First-principles data

BiNaK<sub>2</sub> (space group #194), ε<sub>biax</sub> = -3% in the (0001) plane
functional: MACE-MPA-0 (machine-learned potential)
lowest optical phonon frequency at Γ (imaginary shown as negative): 31.69 cm^-1

PtZrS<sub>3</sub>Te (space group #156), ε<sub>biax</sub> = -1% in the (0001) plane
functional: r2SCAN+D3(BJ)
perpendicular strain ε<sub>⊥</sub> along the (0001) normal: 0.810 %

SnGe<sub>5</sub>S<sub>2</sub>Te<sub>4</sub> (space group #8), uniaxially strained by +2% along [100]
functional: HSE06 hybrid DFT
mean atomic volume: 27 Å³/atom

Pt<sub>9</sub>Ni<sub>2</sub>Mn (space group #164)
functional: DFT (PBEsol)
density: 18.83 g/cm³
average nearest-neighbor distance ⟨d<sub>NN</sub>⟩: 2.701 Å
length of lattice vector a: 5.432 Å
unit cell dimension c: 6.653 Å
average distance d<sub>avg</sub> from Mn to the 12 nearest atoms: 2.720 Å
average distance d<sub>avg</sub> from Ni to the 12 nearest atoms: 2.714 Å

ZrIr7 (space group Fm-3m)
functional: r2SCAN meta-GGA
average DOS within approximately ±0.2 eV of the Fermi level: 0.689 states/eV per atom

TlBaO<sub>6</sub>I (space group #149)
functional: r2SCAN+D3(BJ)-ATM
remark: without LO-TO splitting
maximum zone-center phonon frequency (no LO-TO splitting): 691 cm^-1

CuHg2GaSe4 (space group I-4)
functional: AM05
mean atomic volume: 26 Å³/atom

MgI<sub>2</sub> (magnesium iodide) (space group #166)
functional: PET-MAD-S 1.6+D3(BJ) (machine-learned potential)
κ<sub>l</sub>,avg (300 K): 2.751 W m⁻¹ K⁻¹
300 K lattice thermal conductivity (LTC) transverse to the c axis: 3.770 W m⁻¹ K⁻¹
lattice thermal conductivity κ<sub>L</sub> along c at 300 K: 0.714 W m⁻¹ K⁻¹
lattice thermal conductivity (κ<sub>xx</sub> + κ<sub>yy</sub> + κ<sub>zz</sub>)/3 at 300 K with one isotope per element: 2.753 W m⁻¹ K⁻¹

SnSi<sub>4</sub>Ge<sub>5</sub> (space group #44)
functional: HISS
remark: doubtful
CBM effective mass: 0.25 m0

Li<sub>2</sub>KRbSe<sub>2</sub> (space group #99)
functional: PBEsol on HSE06 bands with spin–orbit coupling
electron mobility (directional average, 300 K): 77.23 cm2/V·s
in-plane (basal) electron mobility at 300 K: 77.92 cm2/V·s
electron mobility along the c axis at 300 K: 75.85 cm2/V·s

Cu<sub>2</sub>PS<sub>4</sub> (space group #121), (001) biaxial strain, ε<sub>∥</sub> = +2.4%, ε<sub>⊥</sub> = 0
functional: r2SCAN+D3(BJ)-ATM
average DOS within approximately ±0.2 eV of the Fermi level: 0.974 states/eV per atom
E<sub>strained</sub> − E<sub>unstrained</sub>: 6.145 meV/atom
⟨σ<sub>∥</sub>⟩ (tension positive): 1.998 GPa

GaCs<sub>4</sub>I<sub>5</sub> (space group #79)
functional: SCAN
remark: doubtful
harmonic mean of the directional hole effective masses: 3.498 m0

Nb<sub>3</sub>TiC<sub>4</sub> (space group #221)
functional: r2SCAN meta-GGA
mean atomic volume: 11 Å³/atom

GaNaSTe (space group #164)
functional: r2SCAN+D3(BJ)
average DOS within approximately ±0.2 eV of the Fermi level: 0.720 states/eV per atom

Bi<sub>4</sub>S<sub>3</sub>OCl<sub>4</sub> (space group #156)
functional: DFT (PBEsol)
calculated electronic band gap: 1.6 eV

In<sub>4</sub>YLa<sub>3</sub>O<sub>12</sub> (space group #6)
functional: DFT (PBEsol)
average high-frequency dielectric constant: 4.887
zero-frequency electronic refractive index (directional average): 2.211